Computed values

GGA-PBEsol run on H4CrO2Br2 (C2/m) finished: average electron effective mass = 1.36 m_0
TASK run on Hg2At3Br (Cm) finished: average electron effective mass = 0.88 m_0